LDA (VWN) predicts that tetragonal NbTaK2O6 (I4mm, no. 107) (remark: doubtful: it includes the strain energy of another functional's geometry) has a mixing energy relative to KNbO3 and KTaO3 in the P4mm structure of 1.116 meV per atom.